DFT results

* stibnite Sb2S3 (Pnma), S on Sb's site, site 4c at 0.03 0.25 0.17: r²SCAN+rVV10 with HSE06 band edges (remark: further charges may be stable) (+/-) defect level above the top of the valence band 0.58 eV, (+/-) defect level below the bottom of the conduction band 1.25 eV
* hexagonal CoRu3 (#187), dilute Pt impurity: r²SCAN (remark: it replaces Co; with a chemical potential of 0.0 eV for the replaced atom) heat of solution ΔH_sol from the pure element -0.64 eV
* cubic Sr6TiO8 (#225), Ti interstitial: HSE (4+/3+) defect level above the top of the valence band 2.20 eV, (4+/3+) defect level below the bottom of the conduction band 2.55 eV, (3+/2+) defect level above the top of the valence band 3.66 eV, (3+/2+) defect level below the bottom of the conduction band 1.08 eV
* Dy3Cu4Sn4 (Immm), (100) surface, ending in Dy3Cu4Sn4 over Dy3Cu4Sn4: r²SCAN vacuum work function 4.1 eV
* γ-Y2Si2O7 (#14): r²SCAN shortest Si–O bond length 1.62 Å, shortest Y–O bond length 2.25 Å
* tetragonal AgGaGeS4 (#82), Ag on the Ga site: HSE (+/0) defect level above the top of the valence band 0.47 eV, (+/0) defect level below the bottom of the conduction band 2.60 eV, (0/-) defect level above the top of the valence band 0.81 eV, (0/-) defect level below the bottom of the conduction band 2.26 eV, (-/2-) defect level above the top of the valence band 1.39 eV, (-/2-) defect level below the bottom of the conduction band 1.68 eV
* tetragonal TiW7 (#123), dilute Ta impurity: r²SCAN (remark: it replaces Ti; with a chemical potential of -0.36 eV for the replaced atom) heat of solution ΔH_sol from the pure element -0.35 eV
* (011) orthorhombic Sc3CS2 surface (#71), top layer S, then Sc: r²SCAN vacuum work function 5.0 eV
* (10-10) hexagonal TaMn2 surface (#194), top layer a half-occupied layer of Mn, then 2 Mn and 2 Ta: r²SCAN mean tensile surface stress (τ_11 + τ_22)/2 2.2 N/m
* α-quartz SiO2, pair made of a F-on-O substitution and a Sn-on-Si substitution: r²SCAN (+/0) defect level above the top of the valence band 2.87 eV
* V0.375Ge0.625S (#62), disordered solid solution: r²SCAN+rVV10 volume per atom 19 Å3/atom
* monoclinic HfO2 (#14), pair made of a Si-on-Hf substitution and an O interstitial: HSE (remark: some electrons of Si_Hf–O_i(-4) may be the host's own; Si_Hf–O_i(-4) may not be converged; some electrons of Si_Hf(-2) may be the host's own) binding energy ((Si_Hf–O_i)[4-] from Si_Hf[2-] + O_i[2-], positive means attraction) -0.04 eV
* monoclinic ZnMo2O7 (#4), H interstitial defect, under the most favorable growth conditions for the defect: r²SCAN with HSE06 band edges midgap formation energy 0.23 eV
* (100) tetragonal YOF surface (#129), top layer YOF, then YOF, from the bulk band edges: HSE electron affinity (EA) -0.2 eV
* InAsSe (Pnma), (001) surface, ending in Se over In, from the bulk band edges: HSE IP 5.4 eV
* corundum (Al2O3), pair made of a C-on-Al substitution and a N-on-O substitution: PBE0 (remark: C_Al–N_O(+4) has rearranged away from the named sites) (4+/0) defect level above the top of the valence band 1.90 eV